First-principles data

We ran DFT (r2SCAN) on La2Cu3Zn4Ga (P-4m2) and found that its DOS(EF) is 0.67 per eV per atom.
We ran DFT (r2SCAN) on Pd12Cu6Al (No. 148) and found that its DOS(EF) is 0.63 per eV per atom.
We ran DFT (r2SCAN) on TaNiRuRh (Pmmm) and found that its DOS(EF) is 0.74 per eV per atom.
We ran DFT (r2SCAN) on Hf3Cu2Al4 (No. 12) and found that its DOS(EF) is 0.40 per eV per atom.
When Rh2IrZn (No. 123) is calculated with DFT (r2SCAN), the DOS(EF) is 0.89 per eV per atom.
When BaFeRuP2 (No. 119) is calculated with DFT (r2SCAN), the DOS(EF) is 0.21 per eV per atom.
When BaCaAg2In2 (P-3m1) is calculated with DFT (r2SCAN), the DOS(EF) is 0.85 per eV per atom.
We ran DFT (r2SCAN) on YbNi2P2 (No. 139) and found that its DOS(EF) is 0.54 per eV per atom.
We ran DFT (r2SCAN) on Ni8Zn2In (No. 12) and found that its DOS(EF) is 0.76 per eV per atom.
When Ti2IrCu (P4/mmm) is calculated with DFT (r2SCAN), the DOS(EF) is 0.85 per eV per atom.
We ran DFT (r2SCAN) on Sr3Ge5 (No. 189) and found that its DOS(EF) is 0.36 per eV per atom.
When Ba4RhSn (No. 15) is calculated with DFT (r2SCAN), the DOS(EF) is 0.37 per eV per atom.
When PdBe12 (No. 139) is calculated with DFT (r2SCAN), the DOS(EF) is 0.13 per eV per atom.
We ran r2SCAN+U on FeGeIrO6 (No. 163) and found that its DOS(EF) is 0.17 per eV per atom.
We ran DFT (r2SCAN) on Sc6InAl5 (No. 71) and found that its DOS(EF) is 0.38 per eV per atom.
When BaPd2GaSn (P4/nmm) is calculated with DFT (r2SCAN), the DOS(EF) is 0.40 per eV per atom.
When Mg3Ni2Cu (Cmmm) is calculated with DFT (r2SCAN), the DOS(EF) is 0.45 per eV per atom.
We ran DFT (r2SCAN) on PuFeC2 (No. 129) and found that its DOS(EF) is 0.46 per eV per atom.
We ran DFT (r2SCAN) on Ca2Au4Al3Ge (No. 115) and found that its DOS(EF) is 0.36 per eV per atom.
When Mn24Al5 (I-43m) is calculated with DFT (r2SCAN), the DOS(EF) is 0.56 per eV per atom.
We ran DFT (r2SCAN) on HfTa2Mo (No. 71) and found that its DOS(EF) is 0.94 per eV per atom.
We ran r2SCAN+rVV10 on NaTcH2Cl8 (C2/m) and found that its DOS(EF) is 0.31 per eV per atom.
We ran DFT (r2SCAN) on Sr2Y2Ge2O (No. 139) and found that its DOS(EF) is 0.086 per eV per atom.
We ran DFT (r2SCAN) on C54 titanium digermanide (No. 70) and found that its DOS(EF) is 0.33 per eV per atom.
We ran DFT (r2SCAN) on VCrSi4 (No. 3) and found that its DOS(EF) is 0.28 per eV per atom.
When MnPtGa (No. 187) is calculated with DFT (r2SCAN), the DOS(EF) is 0.37 per eV per atom.
When La2MgNi16 (R3m) is calculated with DFT (r2SCAN), the DOS(EF) is 1.03 per eV per atom.
We ran DFT (r2SCAN) on SrPdCuZn (No. 160) and found that its DOS(EF) is 0.39 per eV per atom.
We ran DFT (r2SCAN) on Sc6PtSb2 (No. 189) and found that its DOS(EF) is 0.68 per eV per atom.
When CaMg4Ga2 (No. 65) is calculated with DFT (r2SCAN), the DOS(EF) is 0.36 per eV per atom.
We ran DFT (r2SCAN) on Ba3Au4Ge4 (No. 71) and found that its DOS(EF) is 0.50 per eV per atom.
We ran DFT (r2SCAN) on HfFeRuAl (No. 216) and found that its DOS(EF) is 0.18 per eV per atom.